Formula	Symmetry	System	Method	Result
GeMg₂O₆Ti	R3	in the unit cell of Mg₂SnGeO₆	DFT (PBE)	mean distance to the nearest neighbour 1.947 Å; mean distance from the Ti site to its 6 nearest neighbours 2.017 Å
ScInN2	Cm	-3.6% uniaxial strain along [100], other dimensions held	DFT (PBEsol)	mean distance to the nearest neighbour 2.184 Å; shortest distance from In to its first shell of neighbours 2.196 Å; longest distance from In to its first shell of neighbours 2.335 Å
NaFe4Sb12	Im-3	+4.5% biaxial strain in the (001) plane, other dimensions held	DFT (PBE)	mean distance to the nearest neighbour 2.671 Å; shortest distance from Sb to its first shell of neighbours 2.584 Å; longest distance from Sb to its first shell of neighbours 2.665 Å
Al₃Ga₃In₂N₈	Pm	strained +3.38% in shear between [001] and [010]	DFT (PBE)	mean distance to the nearest neighbour 1.947 Å; shortest distance from In to its first shell of neighbours 2.084 Å; longest distance from In to its first shell of neighbours 2.209 Å
zinc metastannate	Pnma	in the unit cell of CdSnO₃	DFT (r2SCAN)	mean distance to the nearest neighbour 1.978 Å; mean distance from the Zn site to its 8 nearest neighbours 2.560 Å
magnesium germanium nitride	R3̄m	biaxially strained by +2% in the (0001) plane, cell otherwise fixed	DFT (PBEsol)	mean distance to the nearest neighbour 2.106 Å; shortest distance from N to its first shell of neighbours 2.067 Å; longest distance from N to its first shell of neighbours 2.226 Å
ordered WSe₁.₇₅S₀.₂₅	Cm	strained +1.5% in shear between [001] and [010]	PBE+D3(BJ)	mean distance to the nearest neighbour 2.500 Å; shortest distance from Se to its first shell of neighbours 2.527 Å; longest distance from Se to its first shell of neighbours 2.545 Å
TaBiV2O10	P4	on the lattice of TaNbV2O10	DFT (PBEsol)	mean distance to the nearest neighbour 1.770 Å; mean distance from the Bi site to its 6 nearest neighbours 2.073 Å
S₂Se₂TaW	-	two-dimensional crystal	DFT (PBEsol)	mean distance to the nearest neighbour 2.456 Å; height between the outermost atoms 3.235 Å; lattice constant a 3.295 Å; lattice constant b 5.721 Å; mean distance from the Ta site to its 6 nearest neighbours 2.506 Å
alpha-CsSO2F	Pnma	-3% biaxial strain in the (001) plane, other dimensions held	DFT (PBEsol)	mean distance to the nearest neighbour 1.842 Å; shortest distance from F to its first shell of neighbours 1.753 Å; longest distance from F to its first shell of neighbours 1.753 Å
ordered GaTe₀.₂₅Se₀.₇₅	P3m1	uniaxial ε_[11̄00] = -2.25%, ε_⊥ = 0	PBE+D3(BJ)	mean distance to the nearest neighbour 2.480 Å; shortest distance from Ga to its first shell of neighbours 2.439 Å; longest distance from Ga to its first shell of neighbours 2.612 Å
CdSn3O4	Cm	on the lattice of CdZn3O4	DFT (PBE)	mean distance to the nearest neighbour 2.060 Å; mean distance from the Sn site to its 4 nearest neighbours 2.176 Å